| Crystal | Space group | System | Functional | Remark | Result |
|---|---|---|---|---|---|
| lone cobalt adatom on suspended monolayer graphene with a carbon monovacancy | - | - | rev-vdW-DF2 on r²SCAN+rVV10 geometries | not checked against measurements; leaving the opening costs more | activation energy for penetration of the sheet from the site where it lands 2.66 eV |
| gas-phase dissociation NEtMe → C2H5 + NMe | - | parent molecule: ethylmethylaminyl radical | ωB97M-V//ωB97X-D3(BJ) | not checked against measurements | bond cleavage energy at 0 K 3.10 eV |
| a-InGaZnO4 (cooling rate 270 K/ps) | - | O atom (bonded to 4 Zn; 3.56 Å from the defect) at interstitial H (charge +1; as a hydroxyl; nearest metals Ga at 2.5 Å, Ga at 2.6 Å, Ga at 2.7 Å, In at 2.8 Å and Zn at 2.8 Å) | DFT-r2SCAN | such values missed their lab check; a learned potential made the glass | electric quadrupole coupling constant C_Q of the O-17 nucleus -0.78 MHz; EFG tensor asymmetry 0.77 |
| amorphous Al2O3 on bixbyite In2O3(001) | - | interstitial H (charge +1; 4.2 Å into the amorphous Al2O3 from the interface; nearest its centre are H at 0.0 Å, O at 1.0 Å and O at 2.2 Å) in a stack | PBEsol on HSE06 geometries | atoms' shifts narrowly missed their lab check; one small model of the interface; includes a wider rearrangement of the stack | initial-state O 1s binding energy shift due to the defect, for a single atom 1.0 Å from the defect centre 1.82 eV; initial-state O 1s binding energy shift due to the defect, for a single atom 2.2 Å from the defect centre 0.85 eV; initial-state Al 2p binding energy shift due to the defect, for a single atom 2.3 Å from the defect centre 0.35 eV; defect-induced Al 2p BE shift without final-state effects (one atom 2.4 Å from the defect center, lower signed value of the 2 site types there) -0.40 eV; defect-induced chemical shift of the aluminum 2p binding energy (initial state, one atom, higher-valued of 2 environments at 2.4 Å from the defect centre) 0.51 eV; defect-induced O 1s BE shift without final-state effects (one atom 2.4 Å from the defect center, lower signed value of the 2 site types there) 0.35 eV |
| LuNiGa | Pnma | after r2SCAN structural relaxation, unit cell with b < a < c | LAK + Boltzmann transport with a constant mean free path | not checked against measurements | three-axis average of the transverse orbital MR at a field-mean free path product of 100 T nm 2.1 %; three-axis average of the transverse orbital MR at a field-mean free path product of 1000 T nm 45 %; longitudinal orbital MR (three-axis average, field × mean free path = 100 T nm) 1.2 %; longitudinal orbital MR (three-axis average, field × mean free path = 1000 T nm) 22 % |
| the gas-phase dissociative ionization e⁻ + Pt(PF3) → Pt + PF3⁺ + 2 e⁻ | - | - | CCSD(T)//ωB97X-D3(BJ) | not checked against measurements; includes a large, rough spin-orbit shift; a ground state's spin is unsure | thermodynamic threshold (T = 0 K) 14.36 eV |
| an isolated pair of neutral Sb and Lu atoms | - | lowest electronic state found, the interaction energy over the bare nuclei's repulsion | scalar-relativistic r²SCAN | not checked against measurements | screening function of the repulsive pair potential at 1.5 Å 0.00100; screening function of the repulsive pair potential at 1.6 Å 0.000706; screening function of the repulsive pair potential at 1.8 Å 0.000321; screening function of the repulsive pair potential at 2 Å 9.76e-05; screening function of the repulsive pair potential at 2.2 Å -2.89e-05; screening function of the repulsive pair potential at 2.4 Å -9.16e-05 |
| hafnium monosilicide | Pnma | hafnium atoms randomly occupying silicon lattice sites, c = 6.2/100 per lattice site, or 12% relative to Si sites only, static ions, directional average | PBEsol + Kubo-Greenwood | not checked against measurements; spin-orbit coupling, which is left out, would probably raise it | ρ_0 169 μΩ·cm; residual electrical resistivity normalized by defect concentration 27 μΩ cm per % of sites |
| monoclinic hafnia | P21/c | manganese interstitial (Mn_i) | r²SCAN with HSE06 band edges | a lower state may be missing; less sure for a partly filled d or f shell; the host's gap may be too narrow | trap level E_t − E_v (+2/+1) 3.93 eV; trap depth E_c − E_t (+2/+1) 1.75 eV; trap level E_t − E_v (-1/-2) 5.35 eV; trap depth E_c − E_t (-1/-2) 0.34 eV |
| (110) face of bare molybdenum | - | ordered monolayer of the phosphonic acid C8H19O3P (R-PO(OH)2 → RPO3* + H2, R = octyl), grafting density 4.09 molecules/nm², 2 per simulation cell | BEEF-vdW on rev-vdW-DF2 geometries | not checked against measurements | per-molecule reaction energy ΔE_r (from the uncoated surface and gaseous reactant, ΔE_r < 0 favorable) -3.38 eV; bare-surface work function Φ_0 4.80 eV |
| gaseous ZnClI⁺ | - | doublet, cation of: chloroiodozinc | ωB97X-D3(BJ) | - | distance between Zn and Cl 2.048 angstrom; distance between Zn and I 2.535 angstrom; angle subtended at Zn by Cl and I 180 deg |
| Si2N2O | Cmc21 | O on N's site next to a vacancy of Si, charge 0, spin 1/2, about C1 symmetry, nucleus: Si with 1 O at 1.61 Å and 3 N at 1.69 to 1.79 Å, 2.51 Å from the atom with the most spin | DFT-HSE06 | the isotropic part lacks core polarization | ²⁹Si HFC A_xx (principal value of smallest magnitude) -10.9 MHz; median-magnitude eigenvalue of A(²⁹Si) -11.9 MHz; largest-magnitude principal component of A(²⁹Si) -16.9 MHz |
| freestanding (110)-oriented film of rocksalt AlN (Fm-3m, 3 cation layers thick) | - | without adsorbed species | r²SCAN+rVV10 | not checked against measurements | mean cation–N bond length for 4-coordinate N at the surface 2.00 angstrom; average Bader charge on surface N atoms bonded to 4 cations -2.22 e |
| single gas-phase pair of neutral Na and Tl atoms | - | most stable electronic state found, E = 0 for the dissociated atoms | scalar-relativistic ωB97M-V | not checked against measurements | interaction energy ΔE_int at 0.25 Å 8502.8 eV; interaction energy ΔE_int at 0.3 Å 5463.9 eV; interaction energy ΔE_int at 0.35 Å 3691.2 eV; interaction energy ΔE_int at 0.4 Å 2589.2 eV; interaction energy ΔE_int at 0.45 Å 1860.3 eV; interaction energy ΔE_int at 0.5 Å 1358.2 eV |
| bare W(110) versus amorphous Si3N4 with 4.3 NH2 and 4.3 NH per nm² | - | initial uptake of HfCl4 after the inhibitor isopropanol (100 Pa; a full layer wherever it stays), precursor at 10 Pa | transition-state theory on optB88-vdW//r²SCAN+rVV10 (no better than guessing on published processes) | r2SCAN+rVV10 missed its lab check on sticking probabilities; first steps on ideal surfaces, not a film's selectivity; one patch of a glass that a learned potential made; the limits are for a further step that takes 1 s or no time; the slab has a lower form; this approach missed its lab check on selectivity; uptake on Si3N4 is rough; uptake on W(110) is rough | lower bound on log10(r_uptake on W(110) / r_uptake on Si3N4) at 250 °C -11.8; lower bound on log10(r_uptake on W(110) / r_uptake on Si3N4) at 350 °C -12.8; upper limit of log10(R_W(110)/R_Si3N4) for uptake at 250 °C -10.7; upper limit of log10(R_W(110)/R_Si3N4) for uptake at 350 °C -9.7 |
| reaction cyclo[CH2CHCHCHCHCH]* → C6H6* + H* on Si-terminated TiSi(210) (axes b < c < a) | - | - | rev-vdW-DF2 | - | length of the breaking C-H bond in the transition state 1.37 angstrom; absolute value of the transition-state imaginary frequency, frozen slab 458 cm^-1; q_Bader(ads) at the TS -0.33 e; ΔE_ZPE‡ for the forward reaction -0.12 eV |